Computed values

- triclinic Al8 As8 B1 Ga7 P8 (P1, triclinic): r2SCANh calculated band gap with SOC 1.99 eV, ρ 3.89 g cm⁻³, energy relative to competing phases 81 meV per atom
- (001)-oriented monoclinic Se7 Sn5 surface (C2/m, monoclinic): r2SCAN+rVV10 γ_surf 0.25 J/m^2
- Pd7Au4Cd (P-1): r²SCAN net spin moment 0.00 μB/atom
- tetragonal Bi1 Ga2 Sb1 (I-42d, tetragonal): r2SCAN+rVV10 contribution of {001} to the surface area of the equilibrium crystal shape (ECS) 0.0 %